Q: What does rev-vdW-DF2 give for free-standing 1T-HfS2 monolayer with Br at the S site (remark: a shallow level, mostly set by the cell's size; depends on the cell's size; such values missed their lab check)?
A: The transition level above valence band (+1/0) is 0.99 eV, the transition level below conduction band (+1/0) is 0.23 eV and the transition level relative to the vacuum level (+1/0) is -5.53 eV.

Task: estimate the DFT-HSE06 result for a complex of F at the O position and N at the O position (F_{O}–N_{O}) in bixbyite In2O3 (in its lowest form at each charge) (remark: the pair may not be bound; its two charges lie on unlike sites or axes; not checked against measurements).
Answer: transition level above valence band (+2/+1) 1.32 eV, pressure coefficient of the transition level's height above the valence band (+2/+1) -4 meV/GPa and pressure coefficient of the transition level's depth below the conduction band (+2/+1) 41 meV/GPa

Task: estimate the DFT-HSE06 result for Co on Zr's site in monoclinic ZrO2 [P21/c] (net spin 5 μB at charge +2 and 4 μB at charge +1) (remark: the same atoms are lower as another defect; the spin is unsure; the host itself traps this carrier about as well).
Answer: transition level above valence band (+2/+1) 0.43 eV and transition level below conduction band (+2/+1) 4.86 eV

Task: estimate the DFT-HSE06 result for Sb at the Zn position (Sb_{Zn}) in B4 ZnO (in its lowest form at each charge) (remark: not checked against measurements).
Answer: transition level above valence band (+3/+1) 1.55 eV, pressure coefficient of the transition level's height above the valence band (+3/+1) -26 meV/GPa and pressure coefficient of the transition level's depth below the conduction band (+3/+1) 42 meV/GPa